Q: What does r²SCAN give for KNa5As2 (space group R-3m)?
A: The E_form is -0.5 eV/atom.